Computed values

When bridgmanite (MgSiO$_{3}$) (Pnma) is calculated with diffusion Monte Carlo on cohesion (with LDA's fixed nodes), the cohesive energy E$_{coh}$ from diffusion quantum Monte Carlo is 5.84 eV per atom.
When KLi$_{2}$YI$_{6}$ (R3) is calculated with diffusion Monte Carlo on cohesion (with LDA's fixed nodes, against r²SCAN+rVV10), the change in cohesive energy on going from DFT to diffusion QMC is -0.03 eV per atom.
We ran r²SCAN+rVV10 on BiSb3Se6 (Pmc21) and found that its rigidity modulus is 13 GPa and its E is 34 GPa.
When Zr$_{2}$MnFe$_{3}$ (P6$_{3}$/mmc) is calculated with r2SCAN, the cell volume per atom is 15.3 A^3/atom.
We ran r²SCAN+rVV10 on BiAs (R3m) and found that its rigidity modulus is 26 GPa and its E is 66 GPa.
We ran r2SCAN on Fe$_{2}$MnAl (I4/mmm) and found that its formation energy is -0.10 eV per atom.
When Er2S3 (Pnma) is calculated with HSE06, the formation energy is -2.30 eV per atom.
Experimentally, SnI2Br2 (phase not stated) has a density of 3.631 g/cm³ (288 K). We ran r²SCAN+rVV10 on SnI$_{2}$Br$_{2}$ (C2/c) and found that its crystallographic density D$_{x}$ is 4.39 g/cm3, its E$_{hull}$ (compound itself excluded from the hull) is 3 meV atom⁻¹ and its cohesive energy E$_{c}$ is 2.44 eV per atom.
When the Zn$_{2}$SiTe$_{4}$ (100) surface (I-42m) is calculated with r²SCAN+rVV10, the surface energy γ is 0.44 J/m^2.
When Ti5NiSb3 (P63/mcm) is calculated with r2SCAN, the formation energy is -0.57 eV per atom.
When Hf2ZrN4 (I-42d) is calculated with the RPA on formation and cohesion (on r²SCAN's orbitals), the RPA cohesive energy is 7.05 eV per atom.
When the (132) surface of Mn5Co6Al (Cmmm) is calculated with r2SCAN, the work function φ is 4.45 eV.